Simulation summary

According to DFT-HSE06, Sr₃PtGa₃Ge₂ [P6̄2m] (remark: doubtful: it includes the strain energy of another functional's geometry) has an enthalpy of formation of -0.61 eV atom⁻¹.